Calculated properties

1. Si36O75H6 model of amorphous SiO2 with a 1:6 OH-to-Si ratio, one NO molecule, at one cell's bottleneck, centred 1.18 Å from the nearest atom of the undisturbed glass, closest contact O to H 2.03 Å: r2SCAN on r2SCAN+rVV10 geometries (remark: not checked against measurements; the glass is a bond-switching model; the search can miss sites where the gas takes an electron or reacts; what the saddle joins is unconfirmed; the top is approximate, as no saddle converged) permeation activation energy EP (maximum along the most favorable pathway through the glass, measured from the free gas) 0.74 eV, diffusion energy barrier ΔE_diff (top of the easiest pathway through the glass, with the lowest-energy site as zero) 0.86 eV
2. otherwise bare GaAs(110) surface under +3.0% biaxial strain, reaction H* + H* → H2(g) (recombinative desorption) at two bonded surface atoms (Ga-H and As-H), 1.44 nm² cell: ωB97M-V//r2SCAN+rVV10 (remark: not checked against measurements) reaction energy to the separated products 0.28 eV, reaction energy with products still adsorbed 0.17 eV, energy of desorption of the gaseous product 0.11 eV
3. CuAu-I ordered InGaAs2 (space group P-4m2), complex formed by Si at the In position and the In vacancy, In and Ga in alternate (001) planes (the real alloy is mostly random), charge -2, Cs symmetry, local vibrational mode: the 2nd highest of 3: r2SCAN proportion of the vibrational mode's kinetic energy localised on the silicon of the defect 0.83, fractional contribution to the kinetic energy of the mode from one arsenic atom located 2.43 Å from the defect silicon 0.06, proportion of the vibrational mode's kinetic energy carried by an As neighbour 2.44 Å away from the Si of the defect (greater share of 2 such neighbours) 0.05, fractional contribution to the mode's kinetic energy from the smaller contributor of 2 arsenic atoms 2.44 Å from the defect's silicon 0.04, inclination to the c axis of the motion of the silicon atom in the defect 9 °
4. cubic yttrium(III) oxide (space group Ia-3), Zr at the Y position, charge 0, spin 1/2, on the Y site with 6 O at a mean 2.28 Å, about C3 symmetry, nucleus: Zr with 6 O at 2.17 to 2.25 Å, part of the defect and with the most spin: r2SCAN on HSE06 geometries (remark: not checked against measurements) e²qQ/h (⁹¹Zr) -30.1 MHz
5. hexagonal lanthanum(III) oxide (space group P-3m1), complex formed by Si at the La position and an interstitial H atom, charge +1, spin 1/2, about C1 symmetry, nucleus: La with 7 O at 2.33 to 2.80 Å and 1 H at 2.79 Å, with the most spin: PBEsol on HSE06 geometries (remark: hardly checked against measurements for such a metal; this charge is never the stable one; probably depends on the cell's size; the orbital term is left out, and may be large; the isotropic part lacks core polarization) ¹³⁹La isotropic hyperfine coupling constant 62.6 MHz, anisotropic HF constant b of ¹³⁹La (defined by A∥ = a + 2b) 11.9 MHz
6. (2×2)-O/Ru(0001) (0.25 ML, hcp hollow), C atom (bonded to 2 H, N and C) of intact adsorbed (3-aminopropyl)triethoxysilane, coverage 0.57 per nm²: RPBE ΔSCF on r2SCAN+rVV10 geometries (remark: not checked against measurements) core-level C 1s binding-energy shift (relative to C bonded to 2 H, N and C in gaseous APTES, after adding the adsorbate-free surface's work function) 0.06 eV
7. amorphous InGaZnO_x (In/Ga/Zn molar ratio 10/1/1), O atom (bonded to 2 In and 1 Zn; 3.08 Å from the defect) at an O vacancy holding two H (charge 0; as two H on metals; the missing O was bonded to 2 In and 1 Ga; nearest metals In at 1.8 Å, In at 2.1 Å, Ga at 2.9 Å, In at 3.2 Å and In at 3.5 Å): HSE06 on r2SCAN geometries (remark: such values missed their lab check; a learned potential made the glass) oxygen-17 quadrupolar coupling C_Q 4.60 MHz
8. reaction Ti(N(CH3)2)4* → Ti(CH3NCH2)(N(CH3)2)3* + H* on Si-terminated C54-TiSi2(111) precovered with 5.5 I per nm², 1.82 nm² cell: harmonic transition-state theory on RPBE//rev-vdW-DF2 (remark: the barrier may be too high, as the path starts above the reactants' lowest state; any barrier to entering the layer is left out; may be too fast, as any rise to the separated fragments isn't counted) log10(sr) at 300 °C, with sr the reactive sticking coefficient without blocking by the layer -22.7
9. α-aluminium oxide (space group R-3c), complex formed by Cl at the O position and Ga at the Al position, in its lowest form at each charge: HSE06 (remark: not checked against measurements) formation energy change ΔE_form at the VBM for defect charge +1 and a -1.5% hydrostatic change in cell volume 347 meV, formation energy change ΔE_form at the VBM for defect charge +1 and a +1.5% hydrostatic change in cell volume -338 meV, ΔE_form (-2% biaxial strain, (001) plane, q = +1, EF at VBM) 787 meV, ΔE_form (+2% biaxial strain, (001) plane, q = +1, EF at VBM) -540 meV, formation energy at -1% strain under [100] uniaxial stress relative to the unstrained crystal, charge state +1, energetically most favourable orientation, Fermi level at the valence band maximum 127 meV, formation energy at +1% strain under [100] uniaxial stress relative to the unstrained crystal, charge state +1, energetically most favourable orientation, Fermi level at the valence band maximum -114 meV
10. beta-gallia (space group C2/m), complex formed by Ge at the Ga position and an O interstitial, charge 0, spin 1/2, on the Ga site with 4 O at a mean 1.84 Å, about C1 symmetry: DD-PBE0 on HSE06 geometries (remark: this charge is never the stable one) total spin population on the Ga atoms -0.01 electrons, total spin population on the Ge atoms 0.00 electrons, total spin population on the O atoms 1.01 electrons
11. amorphous SiO2 with 4.1 OH per nm², etch step (*O)Si(OH)3 + H2O(g) + H2O(g) → *OH + H2O(g) + Si(OH)4(g) (H2O breaking the last Si-O back bond, with a second H2O as the proton's relay; once the site has reacted with 1 H2O), at a site where one Si atom starts bonded to O at 1.61, O at 1.62, O at 1.63, O at 1.64 Å, 1.45 nm² cell: RPBE//r2SCAN+rVV10 (remark: not checked against measurements; one patch of a glass that a learned potential made; one site of one small amorphous model; the surface is metastable, as it has a lower form) pre-reaction coadsorption energy of both molecules, negative when bound -0.38 eV, ΔEr from isolated reactants to desorbed products -0.17 eV, overall reaction energy at the most favorable site found, separated reactants to separated products -0.26 eV, final-state energy before desorption, relative to the separated reactants -0.22 eV, desorption energy (E_des) of both product molecules 0.05 eV
12. Ge(001) surface with a 2×1 surface unit cell and H termination, reaction Ga(CH3)3(g) + H* → Ga(CH3)2* + CH4(g) (exchange with a surface group; the two bonds swap partners) at a surface Ge atom, 2.56 nm² cell: transition-state theory on RPBE//r2SCAN+rVV10 (remark: not checked against measurements) log10 of the gas-surface reaction rate in s⁻¹ per free site at a reactant gas pressure of 1 Torr and 300 °C -10.3, log10 of the gas-surface reaction rate in s⁻¹ per free site at a reactant gas pressure of 1 Torr and 400 °C -8.6, log10 of the gas-surface reaction rate in s⁻¹ per free site at a reactant gas pressure of 1 Torr and 500 °C -7.3